DFT results

With DD-PBE0 on HSE06 geometries, we obtain for a Ga–Ga defect pair (GaSn–GaSn) in rutile tin dioxide (charge -1, spin 1/2, about Cs symmetry, nucleus: Sn with 6 O at 2.04 to 2.18 Å, 2.18 Å from the atom with the most spin) (remark: the isotropic part lacks core polarization) an isotropic ¹¹⁹Sn hyperfine coupling a of 147 MHz and an axial ¹¹⁹Sn hyperfine coupling b (A∥ = a + 2b) of 7.55 MHz.